Simulation summary

| Compound | Space group | System | Theory | Remark | Result |
|---|---|---|---|---|---|
| one carbon atom introduced into the amorphous Ti₄₇N₃₃O₂₀ structure | - | one periodic cell, energetically preferred site, d(Ti) = 2.04, 2.08, 2.11, 2.13, 2.18, 2.29 Å | DFT (r2SCAN) | a most stable site has a host atom moved to another place, and a lower one may have been missed; a learned potential made the glass | vibrational frequency of C in the fixed host (lowest of three modes) 568 cm⁻¹; vibrational frequency of C in the fixed host (middle of three modes) 640 cm⁻¹; vibrational frequency of C in the fixed host (highest of three modes) 671 cm⁻¹ |
| HfO₂ | No. 29 | O-Ti pair (Oᵢ–Ti_{Hf}), charge +1, spin 1/2, about C1 symmetry, nucleus: O with 1 O at 1.31 Å, 1 Ti at 2.16 Å and 1 Hf at 2.22 Å, part of the defect and with the most spin | PBEsol on HSE06 geometries | this charge is never the stable one; the electron may be partly the host's own; the sign means little, as η is near 1 | quadrupole coupling eQVzz/h of ¹⁷O -12.5 MHz |
| dissociation of adsorbed AlH₂I into AlHI* and H* on Al-terminated Ni₂Al₃(10-11) | - | - | r2SCAN+rVV10//rev-vdW-DF2 | this method puts whole depositions too far uphill | reaction energy (each species adsorbed separately) 0.03 eV |
| zircon-type HfSiO₄ | - | La-F pair (La_{Hf}–F_{O}), charge 0, Cs symmetry, local vibrational mode: the only one, mainly a stretch of Si-F, in a phonon gap | DFT (r2SCAN) | its lab check passed, but had no case like this | isotope shift of the harmonic wavenumber (³⁰Si in place of ²⁸Si at a Si 1.64 Å from the defect's F) -8.1 cm-1 |
| α-quartz GeO₂ | - | substitutional Li impurity at the Ge site (Li_{Ge}) | hybrid DFT (HSE06) | not converged with the cell's size; the host's gap may be too narrow | transition level above valence band (+3/+2) 1.84 eV; transition level below conduction band (+3/+2) 3.74 eV |
| reaction Al(Me-amd)I2* → Al(Me-amd)I* + I* on Al-terminated NiAl(100) | - | Me-amd: N,N'-dimethylacetamidinate | RPBE//rev-vdW-DF2 | a bond is so stretched that an adsorbate may be little more than its pieces; close to its periodic image, so may depend on the cell's size; no saddle was found on the path | energy of the proposed path's top above the adsorbed reactant 0.16 eV |
| Dy₂O₃ | No. 206 | interstitial Ni atom (Niᵢ) | hybrid DFT (HSE06) | - | distance from the Ni atom to its nearest neighbour, O (charge +3) 1.94 Å; distance from the Ni atom to its nearest neighbour, O (charge +2) 2.15 Å; distance from the Ni atom to its nearest neighbour, O (charge +1) 1.89 Å; distance from the Ni atom to its nearest neighbour, O (charge 0) 1.81 Å |
| 4H-SiC | - | Ga-Ga pair (Ga_{Si}–Ga_{Si}), charge-state-specific ground-state geometry | DFT (r2SCAN) | the pair may not be bound; not checked against measurements | transition level above valence band (-1/-2) 0.86 eV; pressure coefficient of the transition level's height above the valence band (-1/-2) 4 meV/GPa; pressure coefficient of the transition level's depth below the conduction band (-1/-2) -2 meV/GPa |
| ZrSSe(Se-Zr-S)/PtSe₂ in AbC BcA stacking, ZrSSe on top and its atoms listed from the bottom | - | stacking written from the bottom layer up, anion sites capitalized, lattice mismatch fully accommodated by strain | optB86b-vdW | not checked against measurements | valence band maximum relative to the vacuum above -5.743 eV; conduction band minimum relative to the vacuum above -5.308 eV |
| ZrSi₂ | No. 63 | unsupported (010) film with a thickness of 2.48 nm, made, 16-atomic-layer slab, both surfaces Si-terminated, unrelaxed spacing of 2.14 Å to the subsurface Zr layer, T = 300 K, transport along [100] | RPBE on rescaled r2SCAN geometries | not checked against measurements | ballistic conductance per width 12.9 G₀/nm; ballistic conductance per cross-sectional area 0.402 ×10¹⁵ S/m²; ratio to the bulk's ballistic conductance per area 1.18; ratio to the bulk's conductivity (at the same constant relaxation time) 0.981 |
| the aqueous cleavage of the Sn-N bond of SnF3-NHSn(OH)3 (a cluster model of the oxidised surface of a nitride of Sn) by H2O2 (keeping its O-O bond) | - | 3 further explicit waters, etchant at 1 mol/L, a path on which the metal first binds the new group | LC-ωPBE-D3(BJ)/SMD//B3LYP-D4 | this method missed its lab check; the change with temperature is unreliable; the metal has fewer neighbors than in many solids, so may react far more easily than its film; the metal may hold too few waters; ωB97M-V's barriers on metals are below measured ones; forms with a further bridge, which can be much lower, were left out | log10 of the Eyring rate per bond in s⁻¹ (80 °C, 1 mol/L of etchant) -0.3 |
| (110) facet of MgF₂ | - | reaction Mg(C2H5)* + F* → Mg vacancy + MgF(C2H5)(g) at a top Mg atom (originally bonded to 5 F), lateral cell area of 1.58 nm² | HSE06-D3(BJ)//r2SCAN+rVV10 | not checked against measurements | desorption energy of the etch product 4.55 eV |
| clean monoclinic ZrO₂(-111) slab | - | surface Zr atom (bonded to 6 O and H; 1.3 Å below the adsorbate-free surface's top heavy atom) beside intact adsorbed trisilylamine, coverage = 0.75/nm2 | HSE06 ΔSCF on r2SCAN+rVV10 geometries | its lab check passed, but had no case like this; its calibration, in a metal, may not carry over; at best metastable, as a reacted form is lower; less sure for a transition metal in a compound | core-level Zr 3d5/2 binding energy (from the vacuum level of the adsorbate-free surface, calibrated to one measured line) 186.72 eV |
| Ge wet-etch step modeled by Ge-Ge cleavage of the Ge(GeH₃)(OH)₂-GeH₃ cluster with HF in water | - | etchant 1 mol dm⁻³, 1 additional explicit solvent water, direct route with no adduct | ωB97M-V/SMD//B3LYP-D4 | this method missed its lab check; ωB97M-V's barriers for Ge and SiGe are far above those from measured etch rates | gas-phase electronic part of the Gibbs energy barrier at 25 °C 165.0 kJ/mol; continuum solvation part of the Gibbs energy barrier at 25 °C -40.7 kJ/mol; zero-point part of the Gibbs energy barrier at 25 °C 6.6 kJ/mol; thermal enthalpy part of the Gibbs energy barrier at 25 °C -1.6 kJ/mol; entropic (-TΔS) part of the Gibbs energy barrier at 25 °C 47.3 kJ/mol |
| SiH3N(CH3)2 adsorbed on Si-terminated tetragonal WSi2(112) precovered with 6.4 Br per nm² | - | 1.24 nm² cell | r2SCAN+rVV10//rev-vdW-DF2 | the same calculation in rev-vdW-DF2 missed its lab check on clean surfaces; the surface itself rearranges; the layer has a lower arrangement that the search missed; it binds differently on the clean surface | change in adsorption energy from the clean surface (positive if weaker) 0.96 eV |
| Ir Σ5 (001) twist GB (fcc) with Mo | - | 1 solute atom per 0.74 nm² | RPBE | only its sign in r2SCAN was checked against measurements | Rice-Wang change in the work of separation per solute atom (negative if embrittling) (solute at its most stable site on either fracture surface) -0.12 eV |